Calculated properties

r2SCAN meta-GGA gives tetragonal Ir2PdZn4 (#139) a formation energy of -0.35 eV/atom.
r2SCAN+rVV10 predicts that triclinic C12H8MnN6O5 (#2) has a mean spins with what they induce (Mn) of 5 μB.
r2SCAN shifted to the HSE06 gap gives orthorhombic B2SO6 (#72) a refractive index at long wavelengths of 1.64, an electronic permittivity of 2.70, a refractive index at 589 nm of 1.65, a birefringence at long wavelengths of 0.017, a birefringence at 589 nm of 0.017 and a Abbe number of 91.
r2SCAN shifted to the HSE06 gap gives orthorhombic Na3Eu2(BO3)3 (#38) a refractive index at 589 nm (along a) of 1.90, a refractive index at 589 nm (along b) of 1.74 and a refractive index at 589 nm (along c) of 1.77.
r2SCAN shifted to the HSE06 gap+SOC predicts that trigonal Sr2Bi2Se5 (#164) has a calculated onset above band gap of 0.07 eV, an onset of direct absorption at 10 per μm of 1.67 eV, a direct absorption at 589 nm of 19 per μm and an efficiency of an ideal solar cell 0.5 μm thick by direct absorption of 19.3 %.
r2SCAN meta-GGA predicts that monoclinic Hf3Cu2Zn4 (#12) has a plasma frequency of 4.52 eV, a rms Fermi velocity of 4.09 ×10⁵ m/s, a resistivity times mean free path of 10.6 ×10⁻¹⁶ Ω m², a lowest plasma frequency of 3.79 eV, a highest plasma frequency of 5.54 eV and a resistivity times mean free path along best axis of 7.26 ×10⁻¹⁶ Ω m².
r2SCAN meta-GGA predicts that orthorhombic Y2GeP (#63) has a nearest neighbours (Y–P) of 2.71 Å and a nearest neighbours (Ge–Ge) of 2.72 Å.
r2SCAN meta-GGA predicts that monoclinic ordered Ta0.5Nb0.5O2 (#13) has a states at Fermi level with spin-orbit coupling of 0.12 per eV per atom and a cohesive energy with spin-orbit coupling of 7.01 eV/atom.
r2SCAN+rVV10 shifted to the HSE06 gap gives triclinic RbTiSe3 (#2) a refractive index at long wavelengths of 2.69, an electronic permittivity of 7.21, a refractive index at 589 nm of 3.51, a birefringence at long wavelengths of 0.702, a birefringence at 589 nm of 1.985 and an onset of direct absorption at 1 per μm of 1.76 eV.
r2SCAN+U predicts that monoclinic CaCoF5 (#12) has a calculated least direct gap of 2.91 eV.
r2SCAN+rVV10 predicts that monoclinic C8H8Br2N4O2Re (#15) has a formation energy of -0.26 eV/atom.
HSE06 hybrid DFT predicts that monoclinic Na2Pa2USe6 (#12) has a calculated band gap of 0.00 eV.
r2SCAN meta-GGA predicts that tetragonal Ba2Pt4Zn3In (#115) has a mean Bader basin volume (Ba) of 24.2 Å³, a mean Bader basin volume (Pt) of 25.8 Å³, a mean Bader basin volume (Zn) of 14.5 Å³ and a mean Bader basin volume (In) of 19.3 Å³.
r2SCAN meta-GGA predicts that tetragonal Sc2HfP2 (#127) has a formation energy of -1.30 eV/atom.
r2SCAN meta-GGA predicts that ZrZn5 (Cmmm) has a plasma frequency of 5.47 eV, a rms Fermi velocity of 7.19 ×10⁵ m/s, a resistivity times mean free path of 12.4 ×10⁻¹⁶ Ω m², a lowest plasma frequency of 5.13 eV, a highest plasma frequency of 6.00 eV and a resistivity times mean free path along best axis of 10.5 ×10⁻¹⁶ Ω m².
r2SCAN meta-GGA gives hexagonal ScNbSnC (#186) a field gradient Vzz (Sc) of 1.86 ×10²¹ V/m², a field gradient's asymmetry (Sc) of 0.00, a quadrupole coupling size (Sc) of 9.89 MHz, a highest NQR line (Sc) of 2.12 MHz, a field gradient Vzz (Nb) of 1.26 ×10²¹ V/m² and a field gradient's asymmetry (Nb) of 0.00.
r2SCAN meta-GGA gives orthorhombic Pt5Zn2Ge (#55) a reflectance (450 nm) of 56 %, a reflectance (550 nm) of 64 %, a reflectance (633 nm) of 67 % and a reflectance (650 nm) of 69 %.
r2SCAN+rVV10 gives orthorhombic CaLaAgTeSe2 (#63) an electron density of states mass of 1.4 m_e, an effective density of conduction states at 300 K of 4.1e+19 per cm³, a distance to the next conduction band of 0.10 eV, a hole mass of 0.64 m_e, a hole density of states mass of 1.3 m_e and an effective density of valence states at 300 K of 3.6e+19 per cm³.
r2SCAN+rVV10 shifted to the HSE06 gap gives KAlSiS4 (I-4) a refractive index at long wavelengths of 2.01, an electronic permittivity of 4.05, a refractive index at 589 nm of 2.07, a birefringence at long wavelengths of 0.105, a birefringence at 589 nm of 0.114 and a Abbe number of 24.
r2SCAN meta-GGA predicts that trigonal Hf2TiAs3 (#164) has a sizes of spin moments (with spin-orbit coupling, Ti) of 0.75 μB.
HSE06 hybrid DFT predicts that tetragonal Sr2FeHfO6 (#123) has a calculated band gap of 0.00 eV.
r2SCAN meta-GGA gives trigonal La3MgAl2 (#164) an elastic constant (C11) of 93.5 GPa, an elastic constant (C12) of 26.8 GPa, an elastic constant (C13) of 13.4 GPa, an elastic constant (C33) of 103 GPa, an elastic constant (C44) of 23.7 GPa and an elastic constant (C14) of -14.0 GPa.
r2SCAN meta-GGA predicts that monoclinic Pd8Pt2In (#12) has a plasma frequency of 3.98 eV, a rms Fermi velocity of 2.68 ×10⁵ m/s, a resistivity times mean free path of 10.4 ×10⁻¹⁶ Ω m², a lowest plasma frequency of 3.74 eV, a highest plasma frequency of 4.24 eV and a resistivity times mean free path along best axis of 9.07 ×10⁻¹⁶ Ω m².
r2SCAN meta-GGA gives hexagonal Pd3Zn3Al2 (#189) a states at the Fermi level of 0.24 per eV per atom.
r2SCAN meta-GGA predicts that Ba2InAl (Amm2) has a formation energy of -0.34 eV/atom.
r2SCAN meta-GGA gives tetragonal NbFe2Pt3 (#123) a states at the Fermi level of 0.46 per eV per atom.
r2SCAN meta-GGA predicts that orthorhombic V2RhPt5 (#38) has a log moment slope with log volume of 5.29 and a hydrostatic bulk modulus of 257 GPa.
r2SCAN meta-GGA predicts that La3Co2In3 (P-62m) has a net magnetic moment of 0.00 μB/atom.
r2SCAN meta-GGA predicts that hexagonal Y3Mg3RhPdCu (#174) has a calculated band gap of 0.00 eV.
r2SCAN meta-GGA gives monoclinic RbPuNbO6 (#5) an electron density of states mass of 17 m_e, an effective density of conduction states at 300 K of 1.7e+21 per cm³, a distance to the next conduction band of its spin of 0.34 eV, a distance to the conduction bottom of the other spin of 0.45 eV, a hole mass of 10 m_e and a hole density of states mass of 10 m_e.
r2SCAN+rVV10 shifted to the HSE06 gap gives monoclinic C6H12N2O6P2Zn2 (#14) an onset of direct absorption at 1 per μm of 7.07 eV, a calculated onset above band gap of 0.01 eV, an onset of direct absorption at 10 per μm of 7.26 eV, a direct absorption at 589 nm of 0.00 per μm and an efficiency of an ideal solar cell 0.5 μm thick by direct absorption of 0.0 %.
r2SCAN meta-GGA predicts that La4ZnGaO (Cmcm) has a nearest neighbours (La–O) of 2.52 Å, a nearest neighbours (La–Zn) of 2.94 Å and a nearest neighbours (La–Ga) of 2.99 Å.